First-principles data

When K on Si's site in NiSi [Pnma] is calculated with optB86b-vdW on r2SCAN geometries (remark: not checked against measurements), the solution energy of K relative to bulk K and bulk Si is 4.28 eV.
We ran r2SCAN on Ti at the Si position (Ti_Si) in hexagonal NbSi2 [#180] (chemical potentials bounded by the elemental phases or spontaneous vacancy formation, competing compounds not considered) (remark: not checked against measurements) and found that its heat of solution of bulk titanium at the Nb-rich limit is 0.14 eV and its heat of solution of bulk titanium at the Si-rich limit is 0.94 eV.
When Re at the Ir position (Re_Ir) in tetragonal IrO2 [#136] is calculated with RPBE on r2SCAN geometries (remark: not checked against measurements), the solution energy of Re relative to bulk Re and bulk Ir is -1.75 eV.
When an extra Ge atom in organosilicate glass (SiCOH) with one methyl group to each Si (charge state 0, ground-state site in each structural model, averaged over models) is calculated with HSE06 on r2SCAN geometries (remark: not checked against measurements; the glass is a bond-switching model), the solution energy relative to a free Ge atom is -1.68 eV.
When Bi at the W position (Bi_W) in tetragonal W2N [#141] is calculated with RPBE on r2SCAN geometries (remark: not checked against measurements; the host's order may not be its lowest), the solution energy of Bi relative to bulk Bi and bulk W is 3.77 eV.
When interstitially incorporated Ge in H-containing amorphous SiOCN (11% H) (charge state 0, ground-state site in each structural model, averaged over models) is calculated with r2SCAN+rVV10 on r2SCAN geometries (remark: not checked against measurements; the glass is a bond-switching model), the solution energy referenced to bulk Ge is 1.36 eV and the solution energy relative to a free Ge atom is -2.70 eV.
We ran optB86b-vdW on r2SCAN geometries on Be at the Zr position (Be_Zr) in cubic ZrN [#225] (remark: not checked against measurements) and found that its solution energy of Be relative to bulk Be and bulk Zr is 3.11 eV.
We ran r2SCAN on F trapped at a vacancy of N in Ta4N3 [I4/mmm] (the lowest of the inequivalent N sites, F next to 5 Ta and 4 N, including the vacancy's formation, F taken from HF with release of H2, removed N referred to the pure element) (remark: not checked against measurements) and found that its solution energy E_sol excluding zero-point energy is 3.65 eV and its zero-point-corrected energy of solution ΔE_sol is 3.60 eV.
When an Y atom dissolved interstitially in amorphous LaAlO3 (q = +2 e, Fermi level in mid-gap, arithmetic mean over the global-minimum sites of the cells) is calculated with r2SCAN (remark: not checked against measurements; a learned potential made the glass; charge or spin leaves the guest in some cells), the solution energy referenced to bulk Y is -3.04 eV and the solution energy relative to a free Y atom is -7.15 eV.
When Mo at the Si position (Mo_Si) in orthorhombic TiSi2 [#63] (lowest-energy inequivalent site) is calculated with optB86b-vdW on r2SCAN geometries (remark: not checked against measurements), the solution energy of Mo relative to bulk Mo and bulk Si is 1.35 eV.
We ran optB86b-vdW on r2SCAN geometries on Ga on N's site in TaN [P-6m2] (remark: not checked against measurements; may not be converged with the cell's size) and found that its defect formation energy of dissolved Ga, chemical potentials set by bulk Ga and N2 is 8.41 eV.
When an extra Pt atom in amorphous Si2N2O (charge +1, Fermi level at mid-gap, mean over cells' lowest sites) is calculated with r2SCAN+rVV10 on r2SCAN geometries (remark: not checked against measurements; a learned potential made the glass; the guest binds to a flaw of the glass in some cells), the solution energy referenced to bulk Pt is 2.94 eV and the solution energy relative to a free Pt atom is -3.17 eV.
We ran r2SCAN on Cd at the Nb position (Cd_Nb) in hexagonal NbN [#187] (chemical potentials bounded by the elemental phases or spontaneous vacancy formation, competing compounds not considered) (remark: not checked against measurements; a structure wasn't relaxed in its final electronic state) and found that its heat of solution of bulk cadmium at the Nb-rich limit is 5.28 eV and its heat of solution of bulk cadmium at the N-rich limit is 2.63 eV.
When the F interstitial (F_i) in hexagonal NbB2 [#191] (lowest-energy site, F coordinated by 1 B, relative to gas-phase F2) is calculated with r2SCAN+rVV10 on rescaled r2SCAN geometries (remark: not checked against measurements; the real crystal is probably full of vacancies, unlike this ideal one), the solution energy E_sol excluding zero-point energy is 3.22 eV and the energy of dissolution (r2SCAN ZPVE included) is 3.27 eV.
We ran RPBE on r2SCAN geometries on Zn on Ta's site in Ta2AlC [P63/mmc] (remark: not checked against measurements) and found that its solution energy of Zn relative to bulk Zn and bulk Ta is 2.61 eV.
We ran r2SCAN+rVV10 on rescaled r2SCAN geometries on the C interstitial (C_i) in orthorhombic MoN [#62] (lowest-energy site, C referenced to CH4 with H2 as by-product) (remark: not checked against measurements; the defect's cell may have distorted, which slightly raises its energy) and found that its solution energy E_sol excluding zero-point energy is 4.61 eV and its energy of dissolution (r2SCAN ZPVE included) is 4.05 eV.
When an extra Ag atom in organosilicate glass (SiCOH) with two methyl groups to three Si (charge +1, Fermi level at mid-gap, mean over cells' lowest sites) is calculated with r2SCAN+rVV10 on r2SCAN geometries (remark: not checked against measurements; the glass is a bond-switching model), the solution energy referenced to bulk Ag is 1.94 eV and the solution energy relative to a free Ag atom is -1.23 eV.
When I trapped at a vacancy of Rh in RhAl [Pm-3m] (I next to 8 Al and 6 Rh, including the vacancy's formation, I taken from I2 gas, removed Rh referred to the pure element) is calculated with RPBE on rescaled r2SCAN geometries (remark: not checked against measurements), the solution energy E_sol excluding zero-point energy is 7.46 eV and the energy of dissolution (r2SCAN ZPVE included) is 7.48 eV.
When Mg on Al's site in Ru2Al3 [I4/mmm] (the lowest of the inequivalent sites, rich limits set by the pure elements or spontaneous vacancies, ignoring other compounds) is calculated with r2SCAN (remark: not checked against measurements), the heat of solution of bulk magnesium at the Ru-rich limit is 0.17 eV and the heat of solution of bulk magnesium at the Al-rich limit is 1.45 eV.
We ran RPBE on r2SCAN geometries on Cr at the Sc position (Cr_Sc) in cubic AlSc [#221] (chemical potentials bounded by the elemental phases or spontaneous vacancy formation, competing compounds not considered) (remark: not checked against measurements) and found that its heat of solution of bulk chromium at the Sc-rich limit is 1.22 eV and its heat of solution of bulk chromium at the Al-rich limit is 0.36 eV.
When Bi on Ti's site in Ti2CN [I41/amd] (an ordered alloy) is calculated with RPBE on r2SCAN geometries (remark: not checked against measurements), the solution energy of Bi relative to bulk Bi and bulk Ti is 8.95 eV.
We ran r2SCAN on an extra Ir atom in amorphous SrTiO3 (charge +1, Fermi level at mid-gap, mean over cells' lowest sites) (remark: not checked against measurements; a learned potential made the glass) and found that its solution energy referenced to bulk Ir is 2.19 eV and its solution energy relative to a free Ir atom is -4.92 eV.
We ran r2SCAN+rVV10 on one N2 molecule in a-Na2Si2O5 (guest in the most stable position of one cell, its centre 2.92 Å from the nearest atom of the empty glass, nearest guest–host pair N–Na at 2.46 Å) (remark: not checked against measurements; a learned potential made the glass; bonds of the glass change) and found that its solution energy (relative to the free gas, negative if bound) is -0.33 eV and its E_sol(with ZPE) − E_sol(without ZPE) is 0.04 eV.
We ran r2SCAN+rVV10 on rescaled r2SCAN geometries on N at a vacancy trap site in hexagonal Re [#194] (relative to the vacancy-free host, N adjacent to 5 Re, NH3 as N source and H2 as by-product) (remark: not checked against measurements) and found that its solution energy E_sol excluding zero-point energy is 3.44 eV and its energy of dissolution (r2SCAN ZPVE included) is 3.03 eV.